Calculated properties

Compound & Space group & Theory & Bulk modulus [GPa] \\
\hline
rhombohedral BiSbSTe₂ & R3m & PET-OMAD-S+D3(BJ) (machine-learned potential) & 47 \\